[r²SCAN+rVV10 with HSE06 band edges] 2H-MoSe2, Si on the Se site (remark: unreliable, as a larger cell changes the relaxation energy greatly): Franck-Condon shift d_FC for capture of an electron by a center of charge 0 = 0.19 eV, average vibrational quantum for electron capture by a centre of charge 0 = 32 meV
[HISS] wurtzite GaN (P6_3mc, hexagonal), F on the N site, spin magnetic moments of 0 and 1 μB in charge states +2 and +1, respectively (remark: one charge is never the lowest (negative U); such values missed their lab check): Franck–Condon shift d_FC in charge state +2, from the geometry of charge state +1 = 1.38 eV
[DD-r²SCAN] 4H-SiC (P6_3mc, hexagonal), Pt interstitial, spin magnetic moments of 1 and 0 μB in charge states -1 and -2, respectively (remark: such values missed their lab check): Franck–Condon shift d_FC in charge state -1, from the geometry of charge state -2 = 0.57 eV, mean number of phonons emitted (Huang–Rhys factor) on relaxing in charge state -1 from the charge -2 geometry = 12, energy of the effective phonon mode at charge -1, 1D configuration coordinate for the -1/-2 transition = 43 meV, Franck–Condon shift d_FC in charge state -2, from the geometry of charge state -1 = 0.51 eV, mean number of phonons emitted (Huang–Rhys factor) on relaxing in charge state -2 from the charge -1 geometry = 10, energy of the effective phonon mode at charge -2, 1D configuration coordinate for the -1/-2 transition = 45 meV
[DD-RSH-CAM] orthorhombic Sb2Se3 (Pnma, orthorhombic), C on the Sb site, Wyckoff 4c, CN = 5 (Se), d_avg = 2.84 Å (remark: unreliable, as a larger cell changes the relaxation energy greatly; this method missed its lab check on levels): d_FC (hole capture, initial charge state -1) = 0.33 eV, ⟨ħω⟩ (h⁺ capture, initial q = -1) = 32 meV
[HSE06] corundum (Al2O3), Au interstitial, spin magnetic moments of 0 and 1 μB in charge states +5 and +4, respectively (remark: the same atoms are lower as another defect; one charge is never the lowest (negative U); an unsure charge correction; such values missed their lab check): Franck–Condon shift d_FC in charge state +5, from the geometry of charge state +4 = 1.41 eV, mean number of phonons emitted (Huang–Rhys factor) on relaxing in charge state +5 from the charge +4 geometry = 19, energy of the effective phonon mode at charge +5, 1D configuration coordinate for the +5/+4 transition = 66 meV, Franck–Condon shift d_FC in charge state +4, from the geometry of charge state +5 = 1.58 eV, mean number of phonons emitted (Huang–Rhys factor) on relaxing in charge state +4 from the charge +5 geometry = 23, energy of the effective phonon mode at charge +4, 1D configuration coordinate for the +5/+4 transition = 61 meV
[DD-r²SCAN] baddeleyite-type HfO2, Ag on the Hf site, N↑ − N↓ equivalent to 1 μB at q = +2 and 0 μB at q = +1, higher-lying local minimum at q = +1 (remark: from an extrapolated curve; such values missed their lab check): Franck–Condon shift d_FC in charge state +2, from the geometry of charge state +1 = 1.11 eV, mean number of phonons emitted (Huang–Rhys factor) on relaxing in charge state +2 from the charge +1 geometry = 34
[DD-r²SCAN] diamond cubic Si, N substitutional, spin magnetic moments of 0 and 1 μB in charge states +1 and 0, respectively (remark: such values missed their lab check): Franck–Condon shift d_FC in charge state +1, from the geometry of charge state 0 = 0.40 eV, mean number of phonons emitted (Huang–Rhys factor) on relaxing in charge state +1 from the charge 0 geometry = 11, energy of the effective phonon mode at charge +1, 1D configuration coordinate for the +1/0 transition = 35 meV, Franck–Condon shift d_FC in charge state 0, from the geometry of charge state +1 = 0.34 eV, mean number of phonons emitted (Huang–Rhys factor) on relaxing in charge state 0 from the charge +1 geometry = 16, energy of the effective phonon mode at charge 0, 1D configuration coordinate for the +1/0 transition = 21 meV
[HSE06] A-La2O3, La vacancy, N↑ − N↓ equivalent to 1 μB at q = 0 and 0 μB at q = -1, higher-lying local minimum at q = -1 (remark: the same atoms are lower as another defect; from an extrapolated curve; such values missed their lab check): Franck–Condon shift d_FC in charge state 0, from the geometry of charge state -1 = 1.32 eV, mean number of phonons emitted (Huang–Rhys factor) on relaxing in charge state 0 from the charge -1 geometry = 45
[DD-r²SCAN] β-Ga2O3 (C2/m), Te on O's site, on the O site with 3 Ga neighbours at a mean 1.91 Å, net spin 0 μB at charge +6 and 1 μB at charge +5, in a metastable form at charge +6 (remark: it has rearranged away from the named sites; the same atoms are lower as another defect; one charge is never the lowest (negative U); an unsure charge correction; such values missed their lab check): Franck–Condon shift d_FC in charge state +6, from the geometry of charge state +5 = 2.06 eV, mean number of phonons emitted (Huang–Rhys factor) on relaxing in charge state +6 from the charge +5 geometry = 44, energy of the effective phonon mode at charge +6, 1D configuration coordinate for the +6/+5 transition = 44 meV, Franck–Condon shift d_FC in charge state +5, from the geometry of charge state +6 = 1.77 eV, mean number of phonons emitted (Huang–Rhys factor) on relaxing in charge state +5 from the charge +6 geometry = 51, energy of the effective phonon mode at charge +5, 1D configuration coordinate for the +6/+5 transition = 31 meV
[DD-r²SCAN] β-Si3N4 (P63/m), interstitial Au, net spin 1 μB at charge 0 and 0 μB at charge -1 (remark: such values missed their lab check): Franck–Condon shift d_FC in charge state 0, from the geometry of charge state -1 = 0.87 eV, mean number of phonons emitted (Huang–Rhys factor) on relaxing in charge state 0 from the charge -1 geometry = 13, energy of the effective phonon mode at charge 0, 1D configuration coordinate for the 0/-1 transition = 59 meV, Franck–Condon shift d_FC in charge state -1, from the geometry of charge state 0 = 0.89 eV, mean number of phonons emitted (Huang–Rhys factor) on relaxing in charge state -1 from the charge 0 geometry = 13, energy of the effective phonon mode at charge -1, 1D configuration coordinate for the 0/-1 transition = 60 meV
[r²SCAN] quartz (SiO2) (P3_221, trigonal), Si vacancy, N↑ − N↓ equivalent to 1 μB at q = -3 and 0 μB at q = -4, higher-lying local minimum at q = -4 (remark: an unsure charge correction; such values missed their lab check): Franck–Condon shift d_FC in charge state -3, from the geometry of charge state -4 = 0.90 eV, Franck–Condon shift d_FC in charge state -4, from the geometry of charge state -3 = 1.59 eV
[DD-r²SCAN] diamond-cubic Ge (Fd-3m, cubic), Ag substitutional, spin magnetic moments of 2 and 1 μB in charge states -1 and -2, respectively (remark: the spin is unsure; such values missed their lab check): Franck–Condon shift d_FC in charge state -1, from the geometry of charge state -2 = 0.06 eV, mean number of phonons emitted (Huang–Rhys factor) on relaxing in charge state -1 from the charge -2 geometry = 6.8, energy of the effective phonon mode at charge -1, 1D configuration coordinate for the -1/-2 transition = 8 meV, Franck–Condon shift d_FC in charge state -2, from the geometry of charge state -1 = 0.07 eV, mean number of phonons emitted (Huang–Rhys factor) on relaxing in charge state -2 from the charge -1 geometry = 6.6, energy of the effective phonon mode at charge -2, 1D configuration coordinate for the -1/-2 transition = 11 meV
[DD-r²SCAN] InGaZnO4 (P2/m, monoclinic), Zn-on-In antisite defect, cations ordered, In site, first shell of 6 O with mean distance 2.19 Å, m_tot = 1 μB at q = 0 and 0 μB at q = -1, metastable (not lowest-energy) state at q = -1 (remark: such values missed their lab check): Franck–Condon shift d_FC in charge state 0, from the geometry of charge state -1 = 0.73 eV, mean number of phonons emitted (Huang–Rhys factor) on relaxing in charge state 0 from the charge -1 geometry = 25, energy of the effective phonon mode at charge 0, 1D configuration coordinate for the 0/-1 transition = 22 meV, Franck–Condon shift d_FC in charge state -1, from the geometry of charge state 0 = 1.28 eV, mean number of phonons emitted (Huang–Rhys factor) on relaxing in charge state -1 from the charge 0 geometry = 41, energy of the effective phonon mode at charge -1, 1D configuration coordinate for the 0/-1 transition = 27 meV
[HSE06] w-AlN, Cd on the Al site, spin magnetic moments of 1 and 0 μB in charge states 0 and -1, respectively (remark: such values missed their lab check): Franck–Condon shift d_FC in charge state 0, from the geometry of charge state -1 = 0.53 eV, mean number of phonons emitted (Huang–Rhys factor) on relaxing in charge state 0 from the charge -1 geometry = 11, energy of the effective phonon mode at charge 0, 1D configuration coordinate for the 0/-1 transition = 37 meV, Franck–Condon shift d_FC in charge state -1, from the geometry of charge state 0 = 0.61 eV, mean number of phonons emitted (Huang–Rhys factor) on relaxing in charge state -1 from the charge 0 geometry = 12, energy of the effective phonon mode at charge -1, 1D configuration coordinate for the 0/-1 transition = 42 meV
[DD-r²SCAN] zinc-blende GaAs, Ru on the Ga site, spin magnetic moments of 0 and 1 μB in charge states +1 and 0, respectively (remark: such values missed their lab check): Franck–Condon shift d_FC in charge state +1, from the geometry of charge state 0 = 0.15 eV, mean number of phonons emitted (Huang–Rhys factor) on relaxing in charge state +1 from the charge 0 geometry = 10, energy of the effective phonon mode at charge +1, 1D configuration coordinate for the +1/0 transition = 14 meV, Franck–Condon shift d_FC in charge state 0, from the geometry of charge state +1 = 0.16 eV, mean number of phonons emitted (Huang–Rhys factor) on relaxing in charge state 0 from the charge +1 geometry = 11, energy of the effective phonon mode at charge 0, 1D configuration coordinate for the +1/0 transition = 14 meV
[HISS] zinc-blende ZnS (F-43m, cubic), Sn on the Zn site, spin magnetic moments of 0 and 1 μB in charge states +2 and +1, respectively (remark: such values missed their lab check): Franck–Condon shift d_FC in charge state +2, from the geometry of charge state +1 = 0.80 eV, mean number of phonons emitted (Huang–Rhys factor) on relaxing in charge state +2 from the charge +1 geometry = 22, energy of the effective phonon mode at charge +2, 1D configuration coordinate for the +2/+1 transition = 36 meV, Franck–Condon shift d_FC in charge state +1, from the geometry of charge state +2 = 0.82 eV, mean number of phonons emitted (Huang–Rhys factor) on relaxing in charge state +1 from the charge +2 geometry = 24, energy of the effective phonon mode at charge +1, 1D configuration coordinate for the +2/+1 transition = 33 meV
[r²SCAN] C (Fd-3m, cubic), Mo substitutional, spin magnetic moments of 2 and 1 μB in charge states 0 and -1, respectively (remark: such values missed their lab check): Franck–Condon shift d_FC in charge state 0, from the geometry of charge state -1 = 0.03 eV, mean number of phonons emitted (Huang–Rhys factor) on relaxing in charge state 0 from the charge -1 geometry = 0.34, energy of the effective phonon mode at charge 0, 1D configuration coordinate for the 0/-1 transition = 84 meV, Franck–Condon shift d_FC in charge state -1, from the geometry of charge state 0 = 0.03 eV, mean number of phonons emitted (Huang–Rhys factor) on relaxing in charge state -1 from the charge 0 geometry = 0.33, energy of the effective phonon mode at charge -1, 1D configuration coordinate for the 0/-1 transition = 84 meV
[r²SCAN] zincite (ZnO), H interstitial complexed with the O vacancy, N↑ − N↓ equivalent to 0 μB at q = +3 and 1 μB at q = +2, higher-lying local minimum at q = +3 (remark: one charge is never the lowest (negative U); the pair isn't bound at some charges; from an extrapolated curve; such values missed their lab check): Franck–Condon shift d_FC in charge state +2, from the geometry of charge state +3 = 0.97 eV